- BaSr3SnGe3 (space group Pmm2): LDA density of states N(E) averaged over approximately E_F ± 0.2 eV 0.375 states/eV per atom
- LaScPt2Zn (space group I-4m2), -1.5% biaxial strain in the (001) plane: WC density of states N(E) averaged over approximately E_F ± 0.2 eV 0.701 states/eV per atom
- Pt3GeSi2 (space group C222), on the lattice of Pt3PdSi2: OFR2 density of states N(E) averaged over approximately E_F ± 0.2 eV 0.338 states/eV per atom
- NiLi3 (space group P4/mmm), on the lattice of NiAu3: WC+SOC density of states N(E) averaged over approximately E_F ± 0.2 eV 0.500 states/eV per atom, Fermi velocity averaged over the Fermi surface 5.153 10⁵ m/s
- Mg3Al (space group Pm-3m): MS0 density of states N(E) averaged over approximately E_F ± 0.2 eV 0.394 states/eV per atom
- CsKSbF6 (space group P3m1): LDA density of states N(E) averaged over approximately E_F ± 0.2 eV 0.444 states/eV per atom
- BaCoPtP2 (space group I-4m2), on the lattice of BaCoNiP2: r2SCAN+rVV10 density of states N(E) averaged over approximately E_F ± 0.2 eV 0.575 states/eV per atom, spin polarization near the Fermi level 12.71 %, largest atomic spin magnetic moment 0.989 Bohr magnetons
- TaRu2In (space group Fm-3m), on the lattice of TaRu2Al: r2SCAN density of states N(E) averaged over approximately E_F ± 0.2 eV 0.113 states/eV per atom